Simulation summary

Compound & Symmetry & Case & Theory & Result \\
\hline
YGa2AlN4 & P2/m & on the lattice of YSc2AlN4 & DFT-LDA & mean distance to the nearest neighbour 2.116 Å; mean distance from the Ga site to its 6 nearest neighbours 2.213 Å \\
Bi2FeAlO6 & R3 & +1.5% biaxial strain in the (0001) plane, other dimensions held & DFT (PBE) & mean distance to the nearest neighbour 2.009 Å; shortest distance from O to its first shell of neighbours 1.907 Å; longest distance from O to its first shell of neighbours 2.040 Å \\
antimony triselenide & - & nanosheet, -2% biaxial strain in its plane & DFT (PBE) & mean distance to the nearest neighbour 2.704 Å; height between the outermost atoms 6.100 Å; shortest distance from Sb to its first shell of neighbours 2.625 Å; longest distance from Sb to its first shell of neighbours 3.036 Å \\
GeSb2S2Te2 & - & nanosheet, -0.8% biaxial strain in its plane & rVV10 & mean distance to the nearest neighbour 2.827 Å; height between the outermost atoms 11.04 Å; shortest distance from Sb to its first shell of neighbours 2.716 Å; longest distance from Sb to its first shell of neighbours 3.199 Å \\
sodium thioarsenate & I-43m & on the lattice of Na3PS4 & DFT (PBEsol) & mean distance to the nearest neighbour 2.430 Å; mean distance from the As site to its 4 nearest neighbours 2.189 Å \\
Fe3Co2Ni & P4/mmm & +1% biaxial strain in the (100) plane, other dimensions held & DFT (PBE) & mean distance to the nearest neighbour 2.480 Å; shortest distance from Ni to its first shell of neighbours 2.488 Å; longest distance from Ni to its first shell of neighbours 2.912 Å \\
MoSeTe & - & sheet, +2.4% biaxial strain in its plane & DFT (PBEsol) & mean distance to the nearest neighbour 2.604 Å; height between the outermost atoms 3.416 Å; shortest distance from Se to its first shell of neighbours 2.548 Å; longest distance from Se to its first shell of neighbours 2.548 Å \\
BaPbHfZrO6 & Pmmm & +3% biaxial strain in the (001) plane, other dimensions held & DFT (PBEsol) & mean distance to the nearest neighbour 2.276 Å; shortest distance from Pb to its first shell of neighbours 2.935 Å; longest distance from Pb to its first shell of neighbours 3.023 Å \\
titania & Fd-3m & +2.25% biaxial strain in the (001) plane, other dimensions held & DFT-LDA & mean distance to the nearest neighbour 1.822 Å; shortest distance from O to its first shell of neighbours 1.822 Å; longest distance from O to its first shell of neighbours 1.822 Å \\
W2Se3Te & - & sheet, -2% biaxial strain in its plane & DFT (PBE) & mean distance to the nearest neighbour 2.567 Å; height between the outermost atoms 3.619 Å; shortest distance from Te to its first shell of neighbours 2.717 Å; longest distance from Te to its first shell of neighbours 2.717 Å \\
MgNi2O4 & Fddd & on the lattice of MgMn2O4 & DFT (PBE) & mean distance to the nearest neighbour 1.939 Å; mean distance from the Ni site to its 4 nearest neighbours 1.920 Å \\
Ta4WC5 & R-3m & +1.5% biaxial strain in the (0001) plane, other dimensions held & DFT (PBE) & mean distance to the nearest neighbour 2.247 Å; shortest distance from C to its first shell of neighbours 2.228 Å; longest distance from C to its first shell of neighbours 2.266 Å \\
Ta4V3C7 & R-3m & +4.5% shear strain between [1-100] and [0001] & DFT (PBE) & mean distance to the nearest neighbour 2.141 Å; shortest distance from V to its first shell of neighbours 2.097 Å; longest distance from V to its first shell of neighbours 2.199 Å \\
NbW2S6 & - & nanosheet, +2.4% uniaxial strain along a shortest lattice vector, other dimensions held & DFT-LDA & mean distance to the nearest neighbour 2.389 Å; height between the outermost atoms 3.079 Å; shortest distance from Nb to its first shell of neighbours 2.431 Å; longest distance from Nb to its first shell of neighbours 2.446 Å \\
HgMg2SeTe2 & I-4m2 & on the lattice of HgCd2SeTe2 & DFT (PBE) & mean distance to the nearest neighbour 2.780 Å; mean distance from the Mg site to its 4 nearest neighbours 2.771 Å \\
Ru3Co4Ni & Amm2 & on the lattice of Fe3Co4Ni & DFT (PBEsol) & mean distance to the nearest neighbour 2.415 Å; mean distance from the Ru site to its 12 nearest neighbours 2.480 Å \\
VNbCSi & R3m & on the lattice of TiNbCSi & DFT (PBE) & mean distance to the nearest neighbour 2.263 Å; mean distance from the V site to its 3 nearest neighbours 2.052 Å \\
WMo3Te8 & Imm2 & +1% uniaxial strain along [100], other dimensions held & rev-vdW-DF2 & mean distance to the nearest neighbour 2.732 Å; shortest distance from W to its first shell of neighbours 2.733 Å; longest distance from W to its first shell of neighbours 2.741 Å \\
palladium disulfide & Pa-3 & on the lattice of PdSe2 & DFT (PBEsol) & mean distance to the nearest neighbour 2.252 Å; mean distance from the S site to its 4 nearest neighbours 2.481 Å \\
TiTaGeSi3 & C222 & -4.5% biaxial strain in the (010) plane, other dimensions held & DFT (r2SCAN) & mean distance to the nearest neighbour 2.430 Å; shortest distance from Ti to its first shell of neighbours 2.459 Å; longest distance from Ti to its first shell of neighbours 3.177 Å \\
GeSi7 & R3m & -2.25% biaxial strain in the (0001) plane, other dimensions held & DFT (PBEsol) & mean distance to the nearest neighbour 2.324 Å; shortest distance from Ge to its first shell of neighbours 2.338 Å; longest distance from Ge to its first shell of neighbours 2.376 Å \\
Sn2Si5C2Ge5 & R3m & +2% uniaxial strain along [0001], other dimensions held & DFT (PBE) & mean distance to the nearest neighbour 2.293 Å; shortest distance from Si to its first shell of neighbours 1.926 Å; longest distance from Si to its first shell of neighbours 2.457 Å \\
Sn2SSe & Amm2 & on the lattice of Pb2SSe & rev-vdW-DF2 & mean distance to the nearest neighbour 2.660 Å; mean distance from the Sn site to its 5 nearest neighbours 2.970 Å \\
indium monotelluride & P63/mmc & on the lattice of InSe & PBE+D3(BJ) & mean distance to the nearest neighbour 2.724 Å; mean distance from the Te site to its 3 nearest neighbours 2.771 Å \\